Calculations on orthorhombic LaYO$_3$ [Pnma, No. 62] with derived from first-order quasi-harmonic phonons in HSE06 (with r²SCAN's k-mesh correction) yield an absolute deviation from 5 × 10⁻⁶/K of the average CLTE between 300 and 1000 K, calculated with HSE06 of 3.2 ×10⁻⁶ K⁻¹. Calculations on BaY$_4$Ge$_3$Si$_2$O$_{17}$ [P2$_1$/m, No. 11] with derived from first-order quasi-harmonic phonons in HSE06 (with r²SCAN's k-mesh correction) yield an absolute deviation from 5 × 10⁻⁶/K of the average CLTE between 300 and 1000 K, calculated with HSE06 of 0.3 ×10⁻⁶ K⁻¹.